We ran rev-vdW-DF2 on a bilayer of α-In2Se3-type Al2Se3 (fourfold side up) on α-In2Se3-type Al2Se3 (fourfold side down) in AbBcA CaBbC stacking (sites lettered from the bottom, anions in capitals) (remark: not checked against measurements; sensitive to the choice of valence shells) and found that its relative stacking energy, referenced to AbBcA BcAaB is 10.58 meV per unit cell and its distance from the top atomic plane of the lower layer to the bottom atomic plane of the upper layer is 3.268 Å.